DFT results

According to HSE06, Ca on In's site in InAlP2 [P-4m2] (remark: not checked against measurements) has a zero phonon line (electron capture at charge 0) of 2.03 eV, a relaxation energy (electron capture at charge 0) of 0.32 eV, a mean phonon energy (electron capture at charge 0) of 31 meV, a lower bound on the Huang Rhys factor (electron capture at charge 0) of 10.3, a classical barrier to nonradiative capture (electron capture at charge 0) of 2.32 eV and an emission peak if radiative (electron capture at charge 0) of 1.72 eV.
At the r²SCAN with HSE06 band edges level, interstitial Fe in Al8SbAs7 [F-43m] (alloy with ordered site occupancies) (remark: a lower state may be missing) shows a zero phonon line (hole capture at charge 0) of 1.24 eV, a relaxation energy (hole capture at charge 0) of 0.19 eV, a mean phonon energy (hole capture at charge 0) of 39 meV, a lower bound on the Huang Rhys factor (hole capture at charge 0) of 4.9, a classical barrier to nonradiative capture (hole capture at charge 0) of 1.46 eV and an emission width at 300 K (hole capture at charge 0) of 0.25 eV.
According to HSE06, a Nb-for-Sc substitution in cubic scandium oxide (substitutional site 8a, coordination number 6 with O ligands, mean bond length at the site 2.12 Å) has a zero phonon line (hole capture at charge +1) of 3.57 eV, a relaxation energy (hole capture at charge +1) of 1.09 eV, a mean phonon energy (hole capture at charge +1) of 76 meV, a lower bound on the Huang Rhys factor (hole capture at charge +1) of 14.3, a classical barrier to nonradiative capture (hole capture at charge +1) of 1.41 eV and an emission peak if radiative (hole capture at charge +1) of 2.48 eV.
According to r²SCAN with HSE06 band edges, a W-for-Be substitution in wurtzite beryllium oxide (remark: an unsure finite-size correction) has a zero phonon line (electron capture at charge +2) of 4.96 eV, a relaxation energy (electron capture at charge +2) of 1.08 eV, a mean phonon energy (electron capture at charge +2) of 108 meV, a lower bound on the Huang Rhys factor (electron capture at charge +2) of 10.0, a classical barrier to nonradiative capture (electron capture at charge +2) of 3.49 eV and an emission width at 300 K (electron capture at charge +2) of 0.82 eV.
At the r²SCAN with HSE06 band edges level, a Pt-for-Ti substitution in Pb2ZrTiO6 (PZT 50/50) [R3m] (remark: may be too deep) shows a zero phonon line (hole capture at charge -2) of 2.55 eV, a relaxation energy (hole capture at charge -2) of 1.81 eV, a mean phonon energy (hole capture at charge -2) of 26 meV and a classical barrier to nonradiative capture (hole capture at charge -2) of 0.07 eV.
According to DD-RSH-CAM, an Ir-for-Ga substitution in GaAlSb2 [P-4m2] (alloy with ordered site occupancies) (remark: a lower state may be missing) has a zero phonon line (hole capture at charge -1) of 0.71 eV, a relaxation energy (hole capture at charge -1) of 0.18 eV, a mean phonon energy (hole capture at charge -1) of 18 meV, a classical barrier to nonradiative capture (hole capture at charge -1) of 0.39 eV, an emission peak if radiative (hole capture at charge -1) of 0.53 eV and an emission width at 300 K (hole capture at charge -1) of 0.23 eV.
At the r²SCAN with HSE06 band edges level, interstitial Au in FeSi-type ruthenium monosilicide (remark: an unsure finite-size correction; a lower state may be missing; a charge may not be stable; this method missed its lab check on levels) shows a zero phonon line (hole capture at charge 0) of 0.38 eV.
At the HSE06 level, a vanadium-for-Hf substitution in tetragonal hafnium oxide (remark: a charge may not be stable; this method missed its lab check on levels) shows a zero phonon line (electron capture at charge 0) of 3.51 eV, a relaxation energy (electron capture at charge 0) of 1.54 eV, a mean phonon energy (electron capture at charge 0) of 72 meV, a lower bound on the Huang Rhys factor (electron capture at charge 0) of 21.4, a classical barrier to nonradiative capture (electron capture at charge 0) of 0.62 eV and an emission peak if radiative (electron capture at charge 0) of 1.96 eV.
At the DD-RSH-CAM level, a Ta-for-Al substitution in Ga3AlP4 [P-43m] (alloy with ordered site occupancies) shows a zero phonon line (electron capture at charge +1) of 1.36 eV, a relaxation energy (electron capture at charge +1) of 0.12 eV, an emission peak if radiative (electron capture at charge +1) of 1.25 eV and an emission width at 300 K (electron capture at charge +1) of 0.18 eV.
According to DD-RSH-CAM, a Ba-for-Mg substitution in sellaite (magnesium fluoride) has a zero phonon line (electron capture at charge +1) of 10.92 eV, a relaxation energy (electron capture at charge +1) of 3.34 eV, a mean phonon energy (electron capture at charge +1) of 70 meV, a lower bound on the Huang Rhys factor (electron capture at charge +1) of 48.1, a classical barrier to nonradiative capture (electron capture at charge +1) of 4.29 eV and an emission peak if radiative (electron capture at charge +1) of 7.57 eV.
At the DD-RSH-CAM level, interstitial Fe in InAl3P4 [P-43m] (alloy with ordered site occupancies) (remark: a lower state may be missing; this method missed its lab check on levels) shows a zero phonon line (hole capture at charge +1) of 1.62 eV, a relaxation energy (hole capture at charge +1) of 0.29 eV, a mean phonon energy (hole capture at charge +1) of 35 meV, a lower bound on the Huang Rhys factor (hole capture at charge +1) of 8.3, a classical barrier to nonradiative capture (hole capture at charge +1) of 1.52 eV and an emission peak if radiative (hole capture at charge +1) of 1.33 eV.